transition-state theory on HSE06-D3(BJ)//r²SCAN+rVV10 with a ωB97M-V cluster correction gives the reaction O-Zr(C5H5)(NMe2)2* + NH3 → O-Zr(NH2)(NMe2)2* + CpH (co-reactant's ligand exchange; following O-H* + ZrCp(NMe2)3 → O-Zr(C5H5)(NMe2)2* + HNMe2; the grafted Zr is bonded to one O of the surface) on α-cristobalite SiO₂(101) with a single-silanol surface concentration of 4.9 × 10¹⁴ cm⁻² (simulation box cross-sectional area: 1.63 nm2) (remark: r2SCAN+rVV10 missed its lab check on barriers; a barrierless path may exist; a higher saddle may lie on the way) a log10 of the barrier-crossing rate in s⁻¹ per vacant site from the gas phase at 100 °C and 1 Torr of -11.7, a log10 of the barrier-crossing rate in s⁻¹ per vacant site from the gas phase at 200 °C and 1 Torr of -8.6, a log10 of the barrier-crossing rate in s⁻¹ per vacant site from the gas phase at 300 °C and 1 Torr of -6.5, a log10 of the barrier-crossing rate in s⁻¹ per vacant site from the gas phase at 400 °C and 1 Torr of -5.0, a base-10 log of the elementary-step rate constant, in s⁻¹, from the adsorbed initial state at 100 °C of -9.4 and a base-10 log of the elementary-step rate constant, in s⁻¹, from the adsorbed initial state at 200 °C of -4.7.